bixbyite Y$_2$O$_3$, complex of Ca replacing Y and an O vacancy defect, charge 0, spin 1/2, on the Y site with 6 O at a mean 2.28 Å, about C1 symmetry, nucleus: Y with 5 O at 2.20 to 2.31 Å, 4.24 Å from the atom with the most spin by hybrid DFT (HSE06) (remark: the isotropic part lacks core polarization) -> smallest-magnitude principal component of A(⁸⁹Y) -65.2 MHz, yttrium-89 principal hyperfine coupling of intermediate magnitude -65.8 MHz, ⁸⁹Y hyperfine A-tensor eigenvalue of largest magnitude -79.7 MHz
hydroxylated Al$_2$O$_3$(0001) of the α phase, with 15.3 bridging OH groups per nm², reaction O-H* + O-AlH2(NEtMe2)* → (O)2AlH(NEtMe2)* + H2 (later ligand exchange; following O-H* + AlH3(NEtMe2) → O-AlH2(NEtMe2)* + H2; the grafted Al is bonded to one O and one OH of the surface), 1.37 nm² cell by RPBE//r2SCAN+rVV10 (remark: r2SCAN+rVV10 missed its lab check on barriers; the product probably has a lower form) -> reverse barrier from the adsorbed products 1.21 eV
SiO$_2$(101) (α-cristobalite, OSiMe3: 2.4 nm⁻², OH: 2.4 nm⁻²), O atom (in a molecule with no bond to the surface; bonded to P; accepting an H bond from O) of intact adsorbed BuPO3H2, coverage 0.61 per nm² by r2SCAN+rVV10 (remark: one of several forms of this termination) -> bond distance R(O–P) 1.49 Å, d(H···A) of the H-bond accepted from O 1.60 Å, perpendicular height above the outermost heavy atom of the adsorbate-free substrate -1.9 Å
the transition state for diffusion of H into the Si/Ti-terminated Ti5Si3(0001) surface, 2.1 H atoms/nm², between its most stable site up to 2.15 Å deep and that 2.15 to 4.3 Å deep by rev-vdW-DF2 -> frequency ν of the softer of the two H vibrations perpendicular to the diffusion path, host held fixed 1467 1/cm, H vibrational frequency (higher of two transverse modes, frozen lattice) 1472 1/cm